{"formula": "orthorhombic ordered Ge₀.₇₅Si₀.₂₅(010) slab", "sg": "Pmc2₁, no. 26", "case": "d_slab = 13.7 Å, hydrogen termination", "xc": "rMS-RPBEl", "valence band maximum below the vacuum level [eV]": 4.26}